Calculated properties

- SnZn8Ge3O16 (space group Cm, #8): r2SCAN+D3(BJ) ΔE_mix vs. Imma Zn2GeO4 and Imma Zn2SnO4 1.521 meV per atom